## indium gallium aluminum phosphide In$_2$Ga$_2$AlP$_5$ (space group Cm, monoclinic)
DFT-PBEsol results
unit-cell edge length a: 13.18 Å
b lattice parameter: 3.966 Å
c: 9.725 Å
D$_{calc}$: 4.135 g/cm³
nearest-neighbor distance averaged over all atoms: 2.390 Å
conventional unit cell angle β: 119.5 degrees

## Fe-Co compound FeCo$_6$ (space group R-3m, rhombohedral)
DFT-PBEsol results
unit-cell edge length a: 2.458 Å
c: 42.24 Å
D$_{calc}$: 9.232 g/cm³
nearest-neighbor distance averaged over all atoms: 2.445 Å
shortest nearest-neighbor distance: 2.442 Å